Simulation summary

Within rev-vdW-DF2, Cu(110) with adsorbed NH₂ and no other surface species or termination layer (molecular adsorption, coverage 0.93 nm⁻²) is found to have a shortest bond from adsorbate N to surface Cu of 1.94 Å.